First-principles data

At the r2SCAN+rVV10 level, GdMgPtPb [F$\bar{4}$3m] shows a magnetization M of 0.00 μB per atom.

According to HSE, LaCoO3 [P-1] has a magnetization M of 0.40 μB per atom. When LaCoO3 (phase not stated) is measured, the saturation moment per atom is 0.14 μB (film, 10 K, epitaxially strained on LSAT(111)).

According to r²SCAN, K3W2Cl9 [R3] has a magnetization M of 0.00 μB per atom.

According to r2SCAN+U, gamma-LiV$_2$O$_5$ has a magnetization M of 0.00 μB per atom.